First-principles data

crystal & symmetry & case & method & remark & result \\
\hline
TiN & Fm-3m & free-standing 0.37 nm thick (111) film, 3 atomic layers, both faces Ti-terminated & RPBE on rescaled r²SCAN geometries & - & Fermi-level DOS per atom 1.29 states/(eV atom) \\
cobalt & P6$_{3}$/mmc, No. 194 & self-supporting film (orientation (11$\bar{2}$0), thickness 0.49 nm), 4 monolayers & PBEsol & - & Fermi-level DOS per atom 1.23 states/(eV atom) \\
rhodium metal & Fm$\bar{3}$m, No. 225 & self-supporting film (orientation (100), thickness 2.28 nm), 12 monolayers & PBEsol on rescaled r²SCAN geometries & - & Fermi-level DOS per atom 1.41 states/(eV atom) \\
Al & Fm-3m & free-standing 0.69 nm thick (111) film, 3 atomic layers, with 7.3 Cl atoms/nm² adsorbed in an ordered layer on the top face & RPBE on rescaled r²SCAN geometries & partly reconstructed from the ideal cut & N(E$_{F}$) per atom of the conductor 0.479 states/(eV atom) \\
tantalum arsenide & I4$_{1}$md, No. 109 & suspended 1.24 nm diameter [100]-oriented nanowire, 24 atoms per unit cell, composition Ta$_{12}$As$_{12}$ & r²SCAN & partly reconstructed from the ideal cut; magnetic here, unlike the bulk, perhaps spuriously; its moments gain little, and may vanish with more k-points & Fermi-level DOS per atom 0.293 states/(eV atom) \\
tungsten disilicide & I4/mmm, No. 139 & W randomly substituted for Si, 5% of Si sites, equivalent to 3.2 per 100 total lattice sites & PBEsol & - & Fermi-level DOS per atom 0.23 states/(eV atom) \\
ruthenium aluminide & Pm$\bar{3}$m, No. 221 & self-supporting film (orientation (110), thickness 0.63 nm), slab of 3 atomic layers, ordered H adlayer (7.9 atoms/nm²) on the top surface & RPBE on rescaled r²SCAN geometries & functionals differ widely on its moments & N(E$_{F}$) per atom of the conductor 1.01 states/(eV atom) \\
nickel monoaluminide & Pm$\bar{3}$m, No. 221 & randomly located nitrogen interstitial defects (N_i), c = 2.8/100 per lattice site & LDA on PBEsol geometries & - & Fermi-level DOS per atom 0.37 states/(eV atom) \\
zirconium trialuminide & I4/mmm, No. 139 & vacancies created by randomly removing Al atoms, D023 phase, concentration of 16% on the Al sublattice, or 12.0 per 100 total lattice sites & LDA on PBEsol geometries & a cell changed shape, which a film might not allow; not fully relaxed & Fermi-level DOS per atom 0.49 states/(eV atom) \\
CuAl2 & I4/mcm & randomly placed Cu atoms on Al sites, 2.9 per 100 lattice sites, or 4% of the Al sites & LDA on PBEsol geometries & - & Fermi-level DOS per atom 0.36 states/(eV atom) \\
IrSi & Pnma & free-standing 0.62 nm diameter [100] nanowire, 12 atoms per repeat, as Ir6Si6 & r²SCAN & magnetic here, unlike the bulk, perhaps spuriously; functionals differ widely on its moments & Fermi-level DOS per atom 0.325 states/(eV atom) \\
TiSi2 & Cmcm & randomly placed Si vacancies, 6.1 per 100 lattice sites, or 9% of the Si sites & r²SCAN on PBEsol geometries & - & Fermi-level DOS per atom 0.37 states/(eV atom) \\
trimolybdenum silicide & Pm$\bar{3}$n, No. 223 & Mo randomly substituted for Si, 12% of Si sites, equivalent to 3.1 per 100 total lattice sites & LDA on PBEsol geometries & - & Fermi-level DOS per atom 0.53 states/(eV atom) \\
zirconium nitride & Fm$\bar{3}$m, No. 225 & H randomly substituted for N, 24% of N sites, equivalent to 12.0 per 100 total lattice sites & r²SCAN on PBEsol geometries & - & Fermi-level DOS per atom 0.32 states/(eV atom) \\
zirconium disilicide & Cmcm, No. 63 & vacancies created by randomly removing Zr atoms, 18% of Zr sites, equivalent to 5.9 per 100 total lattice sites & LDA on PBEsol geometries & - & Fermi-level DOS per atom 0.29 states/(eV atom) \\
cobalt aluminide & Pm$\bar{3}$m, No. 221 & self-supporting film (orientation (111), thickness 1.22 nm), 15 atomic planes, top and bottom surfaces terminated by aluminum & RPBE on rescaled PBEsol geometries & - & Fermi-level DOS per atom 0.469 states/(eV atom) \\